| Crystal | Symmetry | Method | Remark | Magnetic moment [μ_B/atom] |
|---|---|---|---|---|
| NiMnSn2O6 | R-3 | r2SCAN+U | the magnetic order is undecided | 0.00 |
| GaWN3 | Cc | DFT (r2SCAN) | - | 0.00 |
| cesium rubidium tin phosphide CsRbSn2P2 | P21/m | DFT (r2SCAN) | - | 0.00 |
| Li7SrCo10Al12 intermetallic | Amm2 | DFT (r2SCAN) | - | 0.00 |
| Mg2Zn2(NH2)3F5 | P1 | hybrid DFT (HSE06) | - | 0.00 |
| NiPd3 | Pm-3m | DFT (r2SCAN) | - | 0.51 |
| BaSb2Te4 | R-3m | r2SCAN+rVV10 | - | 0.00 |
| Ag37Bi2 intermetallic | C2/m | DFT (r2SCAN) | - | 0.00 |
| HfRu3Al2 intermetallic | P-3m1 | DFT (r2SCAN) | the magnetic order is undecided | 0.00 |
| K4LiFeSi2O8 | Pca21 | DFT (r2SCAN) | - | 0.00 |
| calcium scandium sulfide CaSc2S4 | Pnma | DFT (r2SCAN) | - | 0.00 |
| RbCa8Ga9Ta2WSi6O42 | C2 | DFT-PBEsol | - | 0.00 |
| Ti47CoGe48 | Pm | DFT (r2SCAN) | the magnetic order is undecided | 0.02 |
| NiIrAsSe3 | Pc | DFT (r2SCAN) | - | 0.00 |
| platinum gallium telluride PtGa3Te | R-3m | r2SCAN+D4 | - | 0.00 |
| barium calcium copper bromide Ba7Ca16CuBr48 | Cm | r2SCAN0 | the magnetic order is undecided | 0.01 |
| Zr2NbCN2 | I4/mmm | DFT (r2SCAN) | - | 0.00 |
| CaSbBO5 | C2/c | DFT (r2SCAN) | - | 0.00 |
| Ag15CuTa15NbO48 | P1 | r2SCANh | - | 0.00 |
| calcium lead cadmium fluoride CaPbCdF6 | P4/nmm | r2SCAN+rVV10 | - | 0.00 |
| Zr4Mn3Fe3Ni2 intermetallic | Amm2 | DFT (r2SCAN) | - | 1.07 |
| gold tantalum molybdenum oxide AuTa16Mo7O48 | P-1 | r2SCAN+U | the magnetic order is undecided | 0.01 |
| Zr3Ru4Al12 intermetallic | Cmcm | DFT (r2SCAN) | - | 0.00 |
| calcium hafnium titanium oxide Ca4Hf3TiO12 | R-3 | DFT (r2SCAN) | - | 0.00 |
| Ti3Fe9Al4 intermetallic | P4/mmm | DFT (r2SCAN) | - | 1.04 |
| gallium titanium oxide GaTi3O8 | C2/m | r2SCAN+U | the magnetic order is undecided | 0.05 |
| Mg3SeS2 | Immm | r2SCAN+rVV10 | - | 0.00 |
| (H3O)Ti2O3(HF)F3·2H2O | P-1 | r2SCAN+rVV10 | - | 0.00 |
| strontium platinum antimonide SrPtSb | P-6m2 | DFT (r2SCAN) | - | 0.00 |
| CsHf2Ti4GaSi9Te2 | P-4m2 | DFT (r2SCAN) | - | 0.00 |
| Mg4Sb2O9 | P-3c1 | DFT (r2SCAN) | - | 0.00 |
| Fe8Co16BeSn7 | Fm-3m | DFT (r2SCAN) | - | 1.44 |